DFT results

Within PBEsol+D3(BJ), BeZn3Te4 (space group P-43m) (-0.75% biaxial strain in the (111) plane) is found to have a static dielectric constant of 10.4.

Within r2SCAN, Au2AsPO8 (space group C2) is found to have a static dielectric constant of 5.9.

LaGaOSeS (space group P21/m) was studied in PBEsol, where its static dielectric constant equals 22.8.

ZnAl2HfN4 (space group I-42m) was studied in PBEsol, where its static dielectric constant equals 10.3.